Simulation summary

- bare NiAl (110) substrate, surface Ni atom (bonded to 6 Al and 4 Ni, and to Sn of the adsorbate; 0.2 Å below the adsorbate-free surface's top heavy atom) beside reacted SnCl4 (split into Cl3Sn (on Al and Ni) and Cl (on Al and Ni)), at a coverage of 1.08/nm²: r²SCAN+rVV10 (remark: other products may be lower) shortest bond length Ni-Al 2.39 Å, longest bond length Ni-Al 2.52 Å, shortest bond length Ni-Ni 2.75 Å, longest bond length Ni-Ni 3.02 Å, bond length Ni-Sn (to the adsorbate) 2.59 Å